Q: What does HSE give for BiOCl (P4/nmm)?
A: The calculated layer band gap is 3.78 eV.

Task: estimate the r²SCAN result for the neutral Vac_B defect in Ho₃ReB₇ (Cmcm, No. 63) (site 4c at 0 0.46 0.25, B-rich).
Answer: formation energy 2.13 eV

Q: What does HSE give for interstitial H in Cs4Mg3H10 (Cmce)?
A: The transition level above valence band (+1/-1) is 2.68 eV and the transition level below conduction band (+1/-1) is 1.58 eV.

Q: What does HSE give for the (101) surface of Hf7ZrO16 (I-4m2) (ending in 2 O over 2 O and 4 Hf, from the bulk band edges)?
A: The ionization potential is 8.25 eV.